| formula | case | functional | remark | result |
|---|---|---|---|---|
| interstitial O in amorphous Ga-Zn oxide (Ga:Zn = 5:1) | at a site where it rests at charge 0 as a peroxide ion, with O bonded to Ga at 1.90 Å, and O bonded to Ga at 1.92 Å, Ga at 2.01 Å | DD-PBE0 | a learned potential made the glass; not checked against measurements, and a related check on crystals missed; a single hole may be bound too weakly; one site in one model | effective Hubbard correlation energy U of the defect -0.90 eV |
| initially adsorbate-free Cu(111) slab with Br added at an areal density of 6.1 nm⁻² | recoil ejection of Br from the surface, outward normal impulse on an outermost bromine atom bound to the surface via 3 copper neighbors, recoil energy 3.639 eV, one trajectory in a 0.66 nm² simulation cell at 0 K | r2SCAN molecular dynamics | - | change in potential energy ΔU at t = 17.52 fs 0.53 eV; change in potential energy ΔU at t = 38.69 fs 1.37 eV; change in potential energy ΔU at t = 64.34 fs 2.08 eV; change in potential energy ΔU at t = 90.43 fs 2.53 eV; change in potential energy ΔU at t = 126.15 fs 2.78 eV |